{"compound": "monoclinic In2PbGeTe2", "space_group": "Cm, No. 8", "method": "r2SCAN+D3(BJ)", "energy of mixing ΔE_mix (reference states: InGeTe and InPbTe, both in space group R-3m) [meV atom⁻¹]": -4.512}